DFT results

Ag3As2K3 (#166) by PET-OMat-S (machine-learned potential) => elastic constant C44 9.76 GPa, Poisson's ratio (Hill average) 0.330, longitudinal speed of sound in a polycrystal 2.821 km/s, transverse speed of sound in a polycrystal 1.420 km/s, elastic Debye temperature 154.4 K